Calculated properties

crystal  symmetry  case  theory  remark  principal ²⁵Mg hyperfine value (smallest in size) [MHz]  principal ²⁵Mg hyperfine value (middle in size) [MHz]  principal ²⁵Mg hyperfine value (largest in size) [MHz]
MgO  Fm-3m  Ga on Mg's site next to interstitial H, charge -1, spin 1/2, about C3v symmetry, nucleus: Mg with 1 H at 1.84 Å and 6 O at 2.11 to 2.25 Å, 2.88 Å from the atom with the most spin, mean of 3 alike  HSE  this charge is never the stable one; the isotropic part lacks core polarization  -1.20  -1.27  -2.39